Calculated properties

defect chalcopyrite CdAl2Te4 (I-4) was studied in r2SCAN+rVV10, where its r2SCAN Boltzmann-transport lattice thermal conductivity κ_l along the best-conducting direction at 300 K equals 3.79 W m-1 K-1.
In2GaAs3 (I-4m2) was studied in r2SCAN, where its calculated minimum direct band gap equals 0.20 eV.
monoclinic Sc4TaN5 (C2/m) was studied in r2SCAN, where its net magnetization equals 0.00 Bohr magnetons per atom.
cubic ordered Ge0.125Si0.875 (I-43m) was studied in r2SCAN with the gap of HSE06, with independent particles, where its largest principal refractive index in the long-wavelength limit equals 3.36 and its oscillator energy in the single-oscillator model of refractive index dispersion equals 4.5 eV.
HgP (R-3m) was studied in r2SCAN+rVV10, where its theoretical density equals 8.35 g/cm³ and its cohesive energy E_c equals 2.12 eV per atom.
Within r2SCAN, Ti2W2C3 (R-3m) is found to have a net magnetization of 0.00 Bohr magnetons per atom.
Within r2SCAN, SrZnOTe (P63mc) is found to have a theoretical density of 5.25 g/cm³, an energy above the convex hull of competing phases of 12 meV per atom and a cohesive energy E_c of 3.92 eV per atom.
Hf2Zr3Ge2Sb2 (Cmcm) was studied in r2SCAN+rVV10, where its pressure derivative of the highest zone-centre vibrational frequency equals 3.29 cm⁻¹ per GPa, its Grüneisen parameter γ of the highest Γ-point mode equals 1.48, its Raman pressure coefficient ∂ω/∂p (highest-frequency Raman line) equals 2.97 cm⁻¹ per GPa, its smallest zone-centre mode Grüneisen parameter γ_i (ω > 50 cm⁻¹) equals 0.97, its hydrostatic bulk modulus equals 130 GPa and its ω_max(Γ) without LO-TO splitting equals 288 cm⁻¹.
Within r2SCAN, rhombohedral Ni15O16 (R-3m) is found to have an optical transmission window width above the lowest-energy plasmon of 0.00 eV, a width of the hyperbolic energy window of 0.09 eV, a CIELAB chroma C*_ab of 12, a L* value of 58, a CIELAB red–green component of 0.00 and a b* component in CIE L*a*b* color space of -12.
Within r2SCAN, monoclinic cesium dititanate (Cs2Ti2O5) (C2/m) is found to have a ΔH_f of -2.90 eV per atom.
Within r2SCAN, orthorhombic TbFe4Si2 (Pnnm) (NM calculation) is found to have a theoretical density of 8.02 g/cm³ and a D(E_F) of 1.434 per eV per atom.
Measurements on S (amorphous) find a density of 2.046 g/cm³ (289 K, specific gravity 60/60 F). S (P3221) was studied in optB86b-vdW, where its theoretical density equals 2.26 g/cm³ and its energy above the convex hull of competing phases equals 17 meV per atom.
hexagonal CaPdPb (P-62m) was studied in r2SCAN, where its calculated E_gap equals 0.00 eV.
trigonal molybdenum sulfide selenide (MoSeS) (P-3m1) was studied in r2SCAN+rVV10, where its r2SCAN Boltzmann-transport lattice thermal conductivity κ_l along the best-conducting direction at 300 K equals 65.37 W m-1 K-1.
Within AMSET without the carriers' screening of phonons (r2SCAN's bands fitted to HSE06's, with spin-orbit coupling), tetragonal ordered Mg0.5Zn0.5S (P-4m2) is found to have an electron mobility at 900 K (AMSET) of 31 cm² V⁻¹ s⁻¹, a peak n-type thermoelectric power factor S²σ at 900 K from AMSET of 3.8 μW/(cm K²), an AMSET thermopower at n = 10¹⁹ cm⁻³ and T = 900 K of -256 uV/K, a zT_max (n-type, 900 K, assumed κ_lat) of 0.27, an electron mobility μ_e at 900 K along the second-highest-mobility axis (AMSET) of 32 cm² V⁻¹ s⁻¹ and a 1/τ_POP (electrons, pure crystal, 900 K) of 204.4 per ps.
Within r2SCAN, a (012) slab of orthorhombic YPdAu2 (Pmmn) is found to have an E_vac − E_F of 4.48 eV.
As measured, HfO2 (phase not stated) has an electronic permittivity of 4 (refractive index squared). Within PBE0, monoclinic hafnium oxide is found to have a high-frequency relative permittivity of 4.25, a frequency of the lowest Γ-point optical mode of 112 cm⁻¹ and a wavenumber of the highest vibrational mode at the Brillouin zone center with TO–LO splitting of 810 cm⁻¹.
Within r2SCAN, tetragonal Pd6AlSe2 (I-4m2) is found to have a modulus of rigidity of 22 GPa and a Young's modulus (Y) of 62 GPa.
Within r2SCAN, orthorhombic Na2ZnGe (Cmcm) is found to have a width of the hyperbolic energy window of 0.00 eV, a CIELAB chroma C*_ab of 4, a L* value of 77, a CIELAB red–green component of -3, a b* component in CIE L*a*b* color space of -2 and a planar-surface α_s of 56 %.
Within HSE06, SrTa4O10 (P1) is found to have a calculated E_gap of 1.05 eV.
Within r2SCAN, wurtz-stannite Cu2FeSiS4 is found to have a calculated E_gap of 0.90 eV.
MgBe2Se3 (Cc) was studied in Boltzmann equation in r2SCAN+rVV10, where its wave-like tunneling fraction of the lattice thermal conductivity at 300 K from the Boltzmann transport equation with r2SCAN equals 0.92 %, its r2SCAN Boltzmann-transport lattice thermal conductivity anisotropy (highest/lowest direction) at 300 K equals 1.07, its smallest principal value of the lattice thermal conductivity tensor at 300 K from the Boltzmann transport equation with r²SCAN equals 18.92 W m-1 K-1, its average frequency-normalised phonon linewidth at 300 K (Boltzmann transport, r2SCAN) equals 0.55 % and its Tr(κ_L)/3 at 300 K from DFT (r2SCAN) and the Boltzmann transport equation equals 19.58 W m-1 K-1.
A (001) slab of scheelite-type rubidium perrhenate was studied in r2SCAN+rVV10, where its E_surf equals 0.27 J m-2.
As measured, CdSnAs2 (I-42d) has a thermal conductivity of 4 W/(m K) (chalcopyrite, 300 K). chalcopyrite cadmium tin arsenide (temperature: 300) was studied in Boltzmann equation in PET-MAD, on a structure that the potential relaxed and DFT didn't (remark: without scattering by electrons), where its lattice thermal conductivity along the b axis at 300 K from the Boltzmann transport equation with a machine-learning potential equals 10.04 W m-1 K-1 and its lattice thermal conductivity along the c axis at 300 K (BTE, MLIP) equals 10.07 W m-1 K-1.
Within r2SCAN, a (112) slab of tetragonal MnBe3 (P4/mmm) is found to have an E_surf of 2.71 J m-2.
Experiment gives InPS4 (I-4) a refractive index of 2.4253 (at 508.6 nm, in the basal plane). tetragonal InPS4 (I-4) was studied in B3LYP, of the electrons alone, at long wavelengths, where its birefringence δ equals 0.063 and its refractive index equals 2.151.
SrAl2Ge2 (P-3m1) was studied in r2SCAN, where its net magnetization equals 0.00 Bohr magnetons per atom.
Within strained cells' stresses (r2SCAN), rhombohedral AlSiP (R3m) is found to have a longitudinal elastic constant supplied to AMSET of 164 GPa.
Within r2SCAN, the (001) surface of Zr4CN (Imma) is found to have an E_surf of 1.74 J m-2.
LiZn3Ga (P21/m) was studied in r2SCAN, from the optical spectrum, where its plasma frequency of the Drude term equals 6.55 eV.
tetragonal Mn4Fe2Ga3 (I4/mmm) was studied in r2SCAN, where its theoretical density equals 7.33 g/cm³, its energy above the convex hull of competing phases equals 56 meV per atom, its cohesive energy E_c equals 3.54 eV per atom and its D(E_F) equals 0.39 per eV per atom.
tetragonal ordered CdSe0.5S0.5 (I-42d) (temperature: 300, bands: hse06, carriers: electrons, doping: 19) was studied in r2SCAN's bands fitted to HSE06's (with spin-orbit coupling), where its band gap used in the calculation (HSE06 with spin-orbit coupling) equals 1.73 eV.